Relaxed structures from a DFT study of the etch step *Al + *OH + HF(g) → *Al-F + H2O(g) (HF turning OH into H2O) on AlN(0001), with OH on three in four of the top Al atoms and H2O on the rest

They can include metastable forms and reference structures, such as a clean host or a free molecule. Learned potentials proposed many of the starting structures, and made any amorphous part.

A slab (Al48FH23N48O11), relaxed in r2SCAN+rVV10 with the first 57 atoms held:
131
Lattice="10.7517 0 0 -5.3759 9.3113 0 0 0 25" pbc="T T F"
H 1.787 0.009 6.001
H -0.886 1.552 6
H 1.787 3.095 6.001
H 7.163 3.113 6
H 4.49 4.656 6.001
H 1.787 6.216 6.001
H 7.163 6.198 6.001
H -0.886 7.76 6.001
H 1.787 9.302 6.001
N 7.169 0.002 7.023
N 4.48 1.552 7.023
N 9.854 1.552 7.022
N 1.793 3.105 7.023
N 7.169 3.102 7.023
N -0.896 4.656 7.023
N 4.478 4.656 7.023
N -3.583 6.209 7.023
N 1.793 6.206 7.023
N -0.898 7.76 7.023
N 4.48 7.759 7.023
N -3.583 9.31 7.023
Al 3.62 0.064 7.588
Al 0.896 1.552 7.617
Al 6.199 1.552 7.587
Al 3.621 3.04 7.587
Al -1.755 3.167 7.588
Al 0.823 4.656 7.587
Al 6.272 4.655 7.617
Al -1.755 6.144 7.587
Al 3.62 6.271 7.587
Al 0.896 7.76 7.617
Al 6.199 7.759 7.588
Al 3.621 9.248 7.588
N 3.584 0 9.482
N 8.96 0 9.482
N 0.896 1.552 9.482
N 6.272 1.552 9.482
N -1.792 3.104 9.482
N 3.584 3.104 9.482
N 0.896 4.656 9.482
N 6.272 4.656 9.482
N -1.792 6.207 9.482
N 3.584 6.207 9.482
N -4.48 7.759 9.482
N 0.896 7.759 9.482
Al 1.792 0 10.071
Al 7.168 0 10.071
Al -0.896 1.552 10.071
Al 4.48 1.552 10.071
Al 1.792 3.104 10.071
Al 7.168 3.104 10.071
Al -0.896 4.656 10.071
Al 4.48 4.656 10.071
Al -3.584 6.207 10.071
Al 1.792 6.207 10.071
Al -0.896 7.759 10.071
Al 4.48 7.759 10.071
N 1.783 0.007 11.946
N 9.849 1.554 11.943
N 7.171 6.197 11.944
N 4.483 7.755 11.946
N 4.484 1.555 11.955
N 1.797 3.106 11.958
N 7.161 3.108 11.95
N -0.882 4.651 11.954
N 4.481 4.653 11.955
N 1.788 6.212 11.962
N -0.896 7.763 11.953
N 1.79 9.306 11.958
Al 3.577 0.01 12.547
Al 6.275 7.749 12.547
Al 0.882 1.564 12.556
Al 6.276 1.556 12.574
Al 3.59 3.103 12.59
Al 8.953 3.108 12.564
Al 0.905 4.654 12.596
Al 6.268 4.656 12.584
Al -1.789 6.197 12.553
Al 3.587 6.207 12.571
Al 0.892 7.759 12.575
Al 3.591 9.306 12.558
N 3.553 0.007 14.426
N 0.861 1.559 14.424
N 8.945 3.116 14.433
N -1.776 6.196 14.425
N 3.588 6.215 14.444
N -4.459 7.746 14.419
N 3.592 9.297 14.434
N 6.288 1.546 14.462
N 3.599 3.09 14.481
N 0.921 4.654 14.501
N 6.267 4.666 14.462
N 0.87 7.77 14.475
Al 1.757 0.007 14.958
Al 9.819 1.562 15.049
Al -0.931 7.759 14.983
Al 1.808 9.309 15.013
Al 4.49 1.524 15.082
Al 1.798 3.069 15.089
Al 7.163 3.122 15.088
Al -0.894 4.644 15.059
Al 4.476 4.669 15.086
Al -3.569 6.203 15.059
Al 1.808 6.224 15.082
Al 4.503 7.754 15.058
F -0.964 4.601 16.741
O 1.522 0.049 16.79
O 4.525 1.125 16.795
O 9.565 1.485 16.785
O 1.728 2.686 16.805
O 6.97 3.221 16.828
O 4.364 4.815 16.829
O -3.382 6.371 16.813
O 1.914 6.549 16.816
O -1.207 7.798 16.801
O 4.721 7.901 16.808
O 2.004 9.065 16.836
H -2.062 7.287 17.031
H 2.014 8.025 17.005
H -4.723 8.872 17.012
H 8.23 0.144 17.143
H 1.509 1.015 17.064
H -1.205 8.746 17.109
H 4.955 7.059 17.221
H 5.217 1.55 17.312
H -0.809 2.208 17.297
H 7.669 2.8 17.338
H 5.053 4.349 17.317
H 7.54 5.526 17.252
H 2.62 6.07 17.271
H 2.354 3.121 17.391
